Calculated properties

According to SOGGA, a (11$\bar{2}$0)-oriented trigonal MgLa$_3$Al$_2$ surface (#164) (8.0 Å film) has a work function of 3.24 eV. According to HLE16, a (110)-oriented monoclinic CaLaAgTe$_3$ surface (#11) (7.7 Å film) has an E$_{vac}$ − E$_{VBM}$ of 5.63 eV. According to DFT-r2SCAN, the (110) surface of Sr3Pd2Ge4 (C2/m) (7.8 Å film) has a work function of 3.37 eV. At the HSEsol level, monoclinic TiMo$_3$S$_7$Se (#6) shows an average DOS within approximately ±0.4 eV of the Fermi level of 0.183 states/eV per atom. At the r²SCAN+D3(BJ)-ATM level, a neutral carbon interstitial defect in orthorhombic Au$_8$CuSn$_2$ (#71) (33-atom cell, from the pure elements) shows a formation enthalpy of 3.39 eV. At the DFT-PBEsol level, arsenic-site tin in hexagonal Cs$_3$As (#185) (1 in 6) shows a ΔE$_{sub}$ of 1.23 eV. At the PET-OMAD-S (machine-learned potential) level, tetragonal VIr$_2$Zn (#123) shows a volume of 13.5 Å³/atom. At the DFT (LDA) level, a (110)-oriented chalcopyrite CuBSe$_2$ surface (5.6 Å film) (remark: doubtful: it includes the strain energy of another functional's geometry) shows a γ$_{surf}$ of 0.52 J/m². At the DFT-PBEsol level, arsenic-site gallium in monoclinic Y$_4$SbAsSe$_2$ (#10) (1 in 4) shows an average DOS within approximately ±0.4 eV of the Fermi level of 0.331 states/eV per atom. According to WC, a (100)-oriented orthorhombic Ca$_2$MgNi$_2$ surface (#71) (8.3 Å film) has a work function of 2.42 eV. At the DFT-HSE06 level, a (001)-oriented orthorhombic YFeO$_3$ surface (#62) (7.7 Å film) (remark: doubtful: the run may have ended in a false, metastable or unconverged electronic or spin state) shows a net spin moment of 0.73 Bohr magnetons per atom. At the SevenNet-l3i5 (machine-learned potential) level, MnV3Cr3Ru (Pmmm) shows a volume of 12.7 Å³/atom. At the DFT (LDA) level, a (001) surface slab of Ag$_8$Zn$_2$Ga (about 12 Å thick (on the ordered crystal's own axes)) shows an average DOS within approximately ±0.2 eV of the Fermi level of 0.358 states/eV per atom. At the DFT-r2SCAN level, a neutral missing gallium atom (site 5 of 6) in monoclinic Ga$_6$N$_5$As (#8) (24-atom cell) (remark: doubtful: a label or description may not fit the structure that was computed) shows an average outward breathing displacement of the defect's nearest neighbours of 0.092 Å. According to r²SCAN+D3(BJ), a nanosheet of monoclinic W$_3$Mo$_2$S$_6$Se$_4$ (#8) (2 layers) has an E$_{vac}$ − E$_{VBM}$ of 5.38 eV. At the HISS level, a (001)-oriented monoclinic Y$_2$Pt$_2$In$_3$ surface (#12) (20.3 Å film) shows a calculated energy gap of 0.00 eV. At the DFT-HSE06 level, a (11$\bar{2}$0)-oriented trigonal CsPbTlBr$_6$ surface (#149) (11.3 Å film) shows a calculated energy gap of 2.55 eV. According to SCAN+rVV10, tetragonal PtNi$_3$Ge$_2$Si$_2$ (#99) has a calculated energy gap of 0.00 eV. According to DFT-HSE06, a (100)-oriented orthorhombic In$_2$Ga$_3$As$_2$Sb$_3$ surface (#44) (8.6 Å film) has an electron affinity (EA) of 3.90 eV. According to rVV10, triclinic Ti$_2$HgCl$_4$ (#2) has a unit-cell parameter a of 3.263 Å, a length of lattice vector b of 5.899 Å and a c-axis lattice parameter of 9.205 Å. At the DFT-PBEsol level, tetragonal Sc$_3$AuGa$_2$ (#123) shows a formation energy from the elements of -0.71 eV atom⁻¹. According to PET-OMAD-S (machine-learned potential), a (110)-oriented cubic TiAuAl surface (#216) (12.8 Å film) has a γ$_{surf}$ of 1.86 J/m². According to DFT-HSE06, tin-site antimony in hexagonal La$_2$Pt$_3$Sn (#194) (1 in 6) has an average DOS within approximately ±0.4 eV of the Fermi level of 0.518 states/eV per atom. According to DFT (LDA), a (110)-oriented orthorhombic CsVSe$_3$ surface (#20) (6.5 Å film) (remark: doubtful: it includes the strain energy of another functional's geometry) has a γ$_{surf}$ of 0.21 J/m².